Calculated properties

| compound | system | theory | In-P Wiberg bond order (bond to the leaving group) | intrinsic atomic orbital charge on the central In [e] | intrinsic atomic orbital charge on the leaving P [e] | In-Br Wiberg bond order (new bond) |
|---|---|---|---|---|---|---|
| intermediate species in In–P bond rupture via HBr attack on In(OH)2(H2O)-PH2 (a molecular model of InP) in aqueous medium | 3 further explicit waters, etchant at 1 mol/L, its parts already together, a path on which the metal first binds the new group; at this point: with the bond whole and a new group other than water on the metal | ωB97M-V/SMD//B3LYP-D4 | 0.93 | 1.17 | -0.24 | 0.76 |